r²SCAN+D3(BJ)-ATM+SOC predicts that Zr6GaP2 (space group P-62m) has a N(E) within ~0.2 eV of E_F of 0.302 states/eV per atom.
LDA predicts that InTe (space group Pm-3m) (at 1.5 GPa) has a N(E) within ~0.2 eV of E_F of 0.636 states/eV per atom and an avg. Fermi velocity v_F of 8.119 10⁵ m/s.
PBEsol predicts that Co3Sn4 (space group C2/m, no. 12) (moments aligned ferromagnetically) has a volume of 17 Å^3/atom.
HSE06 predicts that MnFe5CoGe (space group P2/m, no. 10) (biaxial ε_∥ = +2%, (100) plane) has a theoretical E_g of 0.0 eV.
GAM gives Li2SrGeSe4 (space group I-42m, no. 121) (under an applied pressure of 2 GPa) a photon energy at which the absorption coefficient reaches 10 μm⁻¹ of 3.049 eV, a power reflection coefficient at 589 nm of 22.12 %, a real part of the complex refractive index at 589 nm of 2.776, an extinction coefficient k at 589 nm of 0.011, a real part of the complex refractive index at 193 nm of 2.029 and an extinction coefficient k at 193 nm of 2.011.
MACE-MPA-0 (machine-learned potential) gives cubic pyrochlore scandium pyrogermanate a ΔH_f of -2.7 eV/atom.
r2SCAN gives Ba4SnGe3O12 (space group P1, no. 1) (biaxial ε_∥ = +2%, (001) plane) (remark: doubtful: two programs disagree under PBEsol) a strain energy of 3.930 meV atom⁻¹.
PET-OMat-S (machine-learned potential) gives Ru3Ga (space group Fm-3m) a volume of 14 Å^3/atom.